Task: estimate the PBEsol result for a neutral Zn vacancy (5-fold site) in Ca2Zn3GaGe4 (space group P-4m2) (30-atom cell).
Answer: mean density of states in a window of roughly ±0.4 eV centred on E<sub>F</sub> 0.284 states/eV per atom

Q: What does MS0 give for the trigonal Be1 Mg1 Te3 Zn1 (11-20) surface (space group P3m1) (6.4 Å film)?
A: The IP is 5.66 eV.

Task: estimate the HSEsol result for orthorhombic Ga1 Mg2 Sn1 Sr2 (space group Pmc2<sub>1</sub>).
Answer: calculated band gap 0.00 eV

Q: What does optPBE-vdW give for orthorhombic Co5 Ge2 Ru1 Si1 (space group Amm2)?
A: The mean density of states in a window of roughly ±0.4 eV centred on E<sub>F</sub> is 1.241 states/eV per atom, the near-E<sub>F</sub> spin polarization is -56.29 %, the maximum local spin moment is 1.136 μB and the ΔE<sub>mix</sub> vs. P-62m Ru<sub>6</sub>Ge<sub>2</sub>Si and P-62m Co<sub>6</sub>Ge<sub>2</sub>Si is 6.013 meV atom⁻¹.

Task: estimate the HSE06 result for the monoclinic Cr3 V4 (010) surface (space group Cm) (7.2 Å film) (remark: doubtful: it includes the strain energy of another functional's geometry).
Answer: surface energy 3.31 J/m^2

Task: estimate the PET-OMat-S (machine-learned potential) result for Ba<sub>Ca</sub> in orthorhombic Ca2 Cu3 O5 (space group Cmmm) (1 in 8).
Answer: substitution energy E<sub>sub</sub> 1.12 eV

Task: estimate the HSE12 result for the (110) surface of WMo2Co2 (space group I4mm) (4.4 Å film).
Answer: magnetization M 0.48 μB per atom

Task: estimate the r²SCAN+rVV10 result for a freestanding sheet of orthorhombic Mg3 O8 Sn5 (space group Cmm2) (1 layer) (remark: doubtful).
Answer: electron affinity (EA) 2.90 eV

Q: What does HSE06 give for the monoclinic Ga1 In1 Zn1 (001) surface (space group C2/m) (11.9 Å film)?
A: The E<sub>vac</sub> − E<sub>F</sub> is 4.05 eV.

Task: estimate the PBEsol+D3(BJ) result for neutral Ga<sub>In</sub> in monoclinic ordered In<sub>0.4</sub>Ga<sub>0.6</sub>P (space group C2) (30-atom cell).
Answer: calculated widest gap in the density of states around E<sub>F</sub> 1.159 eV and calculated highest occupied to lowest unoccupied eigenvalue gap 1.159 eV
When In0.4Ga0.6P (alloy, F-43m) is measured, the optical gap is 1.85 eV (continuous film 3-3.5 nm thick on GaP(111), ion-implanted and annealed, light absorption edge extrapolation).

Task: estimate the HSE12 result for In8Sn3 (space group C2/m).
Answer: mean density of states in a window of roughly ±0.4 eV centred on E<sub>F</sub> 0.388 states/eV per atom

Task: estimate the LDA result for tetragonal Ca1 Ga2 Pt2 (space group P4/nmm).
Answer: calculated band gap 0.00 eV

Task: estimate the r2SCAN result for neutral Sb<sub>Rh</sub> in tetragonal Ir1 La1 Rh1 Sb2 (space group P4/nmm) (30-atom cell, from the pure elements).
Answer: defect formation enthalpy ΔH<sub>f</sub> 1.56 eV

Task: estimate the r²SCAN+D3(BJ) result for monoclinic Al1 N7 Sc5 Y1 (space group Cm).
Answer: calculated widest gap in the density of states around E<sub>F</sub> 0.546 eV and calculated highest occupied to lowest unoccupied eigenvalue gap 0.546 eV

Q: What does r2SCAN give for Ge substituting for Bi in Sc4C2Bi (space group R-3m) (1 in 4)?
A: The unit cell dimension a is 3.377 Å, the lattice parameter c is 38.81 Å, the doped-site bond distance d<sub>avg</sub>, averaged over the 12 nearest neighbours is 3.237 Å and the volume change per atom is -1.794 %.

Q: What does HSE06 give for Cu substituting for Hg (site 1 of 2) in Hg3ZnTe4 (space group I-42m) (1 in 12) (remark: doubtful: it includes the strain energy of another functional's geometry)?
A: The substitution energy E<sub>sub</sub> is 0.71 eV.

Task: estimate the r²SCAN+SOC result for neutral W<sub>Ir</sub> (site 3 of 4) in tetragonal Ir9 Pt1 W2 (space group P4/mmm) (48-atom cell).
Answer: mean density of states in a window of roughly ±0.4 eV centred on E<sub>F</sub> 0.652 states/eV per atom

Q: What does PBEsol give for tetragonal Pt3 V1 Zn2 (space group P4/mmm)?
A: The bulk modulus K is 218 GPa.

Q: What does r2SCAN give for Rh<sub>Mg</sub> in akimotoite (magnesium metasilicate) (1 in 14)?
A: The calculated widest gap in the density of states around E<sub>F</sub> is 1.971 eV and the calculated highest occupied to lowest unoccupied eigenvalue gap is 0.000 eV.
In experiments on undoped MgSiO3 (enstatite, Pbca), the band gap is 8.8 eV (300 K, normal-incidence specular reflectance).

Q: What does SCAN+rVV10 give for neutral N<sub>i</sub> in orthorhombic Hf4 Ir1 Zn3 (space group Pmmm) (32-atom cell, from the pure elements) (remark: doubtful: it includes the strain energy of another functional's geometry)?
A: The defect formation enthalpy ΔH<sub>f</sub> is -2.19 eV.

Q: What does HSE06 give for Tl2AlF5 (space group I4mm)?
A: The calculated band gap is 5.62 eV.

Task: estimate the PBEsol result for neutral Sn<sub>Si</sub> (site 2 of 3) in tetragonal ordered Sn<sub>0.4</sub>Si<sub>0.6</sub> (space group I-4m2) (30-atom cell, Si-rich).
Answer: defect formation enthalpy ΔH<sub>f</sub> -0.36 eV

Task: estimate the r2SCAN result for Fe<sub>Cu</sub> in wurtz-stannite Cu<sub>2</sub>CdSiS<sub>4</sub> (1 in 8).
Answer: unit cell dimension a 7.615 Å, lattice constant b 6.456 Å, lattice parameter c 6.240 Å, doped-site bond distance d<sub>avg</sub>, averaged over the 4 nearest neighbours 2.315 Å and volume change per atom 0.315 %

Task: estimate the BEEF-vdW result for neutral Zn<sub>Mg</sub> (site 1 of 2) in trigonal Mg2 S1 Se5 Zn4 (space group P3m1) (48-atom cell).
Answer: calculated widest gap in the density of states around E<sub>F</sub> 1.446 eV and calculated highest occupied to lowest unoccupied eigenvalue gap 1.446 eV

Q: What does r2SCAN give for Mg substituting for Ga (site 2 of 7) in InGa7N8 (space group Pm) (1 in 14)?
A: The substitution energy E<sub>sub</sub> is 1.10 eV.

Q: What does PET-OMat-S (machine-learned potential) give for orthorhombic Ag1 Cs1 K1 Sb1 (space group Ama2)?
A: The lowest q = 0 optical phonon frequency ν<sub>opt</sub> (minus sign if imaginary) is 37.37 cm⁻¹.

Q: What does mBJ give for Ir<sub>Sb</sub> (site 1 of 2) in weberite calcium pyroantimonate (1 in 8)?
A: The total magnetization of the cell is 2 μB and the maximum local spin moment is 1.321 μB.

Task: estimate the HSE06 result for Pb substituting for Si in beta-Sr2SiO4 (space group P21/c) (1 in 4).
Answer: calculated widest gap in the density of states around E<sub>F</sub> 3.999 eV and calculated highest occupied to lowest unoccupied eigenvalue gap 3.999 eV

Q: What does r2SCAN give for the tetragonal Ge2 Ni1 Pd2 Ru1 (001) surface (space group P4<sub>2</sub>/nmc) (6.4 Å film)?
A: The surface energy is 1.32 J/m^2.

Task: estimate the LDA result for Na<sub>Sr</sub> (site 3 of 3) in triclinic strontium metasilicate (SrSiO<sub>3</sub>) (space group P-1) (1 in 6).
Answer: total magnetization of the cell 0.999 μB and maximum local spin moment 0.152 μB

Task: estimate the PBEsol result for Pt substituting for Al in MgAl2O4 (space group Cmcm) (1 in 12).
Answer: calculated highest occupied to lowest unoccupied eigenvalue gap 0.475 eV

Task: estimate the PBEsol result for In3AgGa4S8 (space group P4/m).
Answer: mean density of states in a window of roughly ±0.4 eV centred on E<sub>F</sub> 0.083 states/eV per atom and ΔE<sub>mix</sub> vs. I4/mcm InGaS<sub>2</sub> and I4/mcm AgGaS<sub>2</sub> 17.31 meV atom⁻¹